| formula | symmetry | case | functional | remark | result |
|---|---|---|---|---|---|
| BaPtGa | P4/nmm, tetragonal | - | r2SCAN+SOC | doubtful: it includes the strain energy of another functional's geometry | E_form -0.78 eV atom⁻¹ |
| In8P7Sb | R3m | neutral Sb-on-P antisite (site 2 of 7), 48-atom cell | r2SCANh | doubtful: the cell isn't fully relaxed | calculated largest energy gap near the Fermi level 0.267 eV; calculated energy of the lowest unoccupied state relative to the highest occupied state 0.267 eV |
| Sr2Ti3O8 | C2/m | In substituting for Ti (site 2 of 2), 1 in 6 | r2SCAN-L | - | cell spin magnetic moment 1 μ_B; maximum local spin moment 0.396 μ_B |
| Y2ZnIn | - | (110)-oriented slab, approximately 8 Å thick, with Ga on the outermost In sites | GGA-PBEsol | - | average nearest-neighbor distance ⟨dNN⟩ 3.045 Å; separation of the outermost nuclei along the surface normal 4.987 Å; substituent–host NN distance in the slab 3.053 Å |
| ZrNbMn4 | P-3m1, trigonal | - | HSE | - | magnetic moment 1.60 μB per atom |
| TiCu2 | P63/mmc, hexagonal | - | GGA-PBEsol | - | electronic density of states near the Fermi level (within about 0.4 eV) 1.045 states/eV per atom; spin polarization near the Fermi level 24.90 %; G_VRH 59.29 GPa; Young's modulus (Voigt–Reuss–Hill average) 157.1 GPa; single-crystal elastic constant C11 227.7 GPa; single-crystal elastic constant C12 111.7 GPa |
| GaPt3Ag12 | Im-3m, cubic | - | PET-MAD-S 1.6 (machine-learned potential) | - | E_form -0.02 eV atom⁻¹ |
| Ti3PdNi3P4 | Pm, monoclinic | - | SevenNet-l3i5 (machine-learned potential) | - | cell volume per atom 13.7 Å^3/atom |
| 1T-HfS2 | P-3m1 | Ge substituting for S, 5.56% Ge | DD-RSH-CAM | doubtful | cell spin magnetic moment 0.500 μ_B; maximum local spin moment 0.143 μ_B |
| KSrBr3 | R-3, rhombohedral | - | HSE | - | E_form -2.20 eV atom⁻¹ |
| VSe5 | Cmcm | - | HSE12s | - | spin polarization near the Fermi level 53.72 %; maximum local spin moment 1.561 μ_B |
| Mo4P3As5 | Cm, monoclinic | - | HSE | - | electronic density of states near the Fermi level (within about 0.4 eV) 0.204 states/eV per atom |